Simulation summary

Task: estimate the transition-state theory on optB88-vdW//r2SCAN+rVV10 result for the reaction [C4H9S]* + SiH2(NEt2)2 → NEt2* + [C4H9S]SiH2(NEt2) (SiH2(NEt2)2 = bis(diethylamino)silane) at a full inhibitor layer of butanethiol (bound by BuSH → C4H9S* + ½ H2; 6.1 per nm²) on clean Cu(111) (surface cell area 1.48 nm², p = 10 Pa) (remark: not checked against measurements; a surface atom is drawn up, over an unknown barrier; from a constrained structure, not a true saddle; with estimated vibrations).
Answer: log10 of the rate constant of the reaction from the adsorbed state in s⁻¹ (250 °C) -16.4